r2SCAN+rVV10 gives the reaction Te-O + NH3 → Te-NH2 + H-O of one molecule with one Te-O bond in TeO2 glass (in the reactant complex for cleavage of one typical Te–O bond (length 1.99 Å, Te–O–Te angle 123°, Te center bound to 4 O, departing O to 2 Te)) (remark: a learned potential made the glass; other bonds change too) a Bader charge of the attacked Te of 2.26 e, a Bader charge of the leaving O of -1.19 e, a Bader charge of the molecule's N of -1.29 e and a Bader charge of the transferred H of 0.51 e.